{"compound": "tetragonal HfNbO4", "space_group": "P-4m2", "method": "vdW-DF-cx", "remark": "doubtful: it includes the strain energy of another functional's geometry", "formation energy [eV/atom]": -3.1}
{"compound": "rhombohedral CaPb3S2Se2", "space_group": "R-3m", "method": "DFT-PBE", "formation energy [eV/atom]": -0.9}
{"compound": "Sr2PH", "space_group": "P3m1", "method": "DFT-PBEsol", "formation energy [eV/atom]": -0.8}
{"compound": "tetragonal NbZrAlN3", "space_group": "I4mm", "method": "MACE-MPA-0 (machine-learned potential)", "formation energy [eV/atom]": -1.2}